DFT results

Compound  System  Functional  Remark  Relative reduction in κph (300 K) [%]  Increase in thermal resistivity at room temperature [m K/kW]
Ge (germanium)  substitutional oxygen, charge state -1, 1 unpaired electron, off-center O, resembling a vacancy-interstitial pair, phonon-carrier scattering neglected, defect concentration 1×10²⁰ cm⁻³  PBEsol (partly with r²SCAN force constants) + T-matrix and Boltzmann transport  the same calculation in r2SCAN missed its lab check on dopants that give free carriers; leaves out scattering by the defect's spin or reorientation; from a small supercell, whose images affect the defect strongly; the host's gap nearly or wholly closes in this functional; rough, as an atom is too loosely held to be harmonic; the force constants are rough; sensitive to a small gap between the defect's levels  65  37
cubic boron nitride  copper at an interstitial site, defect charge -1, concentration 1e20 cm⁻³, carrier-phonon scattering not included  HSE06 (partly with r²SCAN force constants) + T-matrix and Boltzmann transport  the same calculation in r2SCAN missed its lab check on dopants that give free carriers; the defect's scattering is probably a little low; from a small supercell, whose images affect the defect strongly  71  2.8